[DFT-r2SCAN] cubic Ra2YBiO6 in Fm-3m: ΔEf = -2.62 eV atom⁻¹